DFT results

HSE06 predicts that a Pt_i center in cubic SrTiO3 in #221 has a nearest-neighbour distance dNN of Pt (neighbour: O), charge +4 of 1.91 Å, a nearest-neighbour distance dNN of Pt (neighbour: O), charge +3 of 1.91 Å and a nearest-neighbour distance dNN of Pt (neighbour: O), charge +2 of 2.01 Å.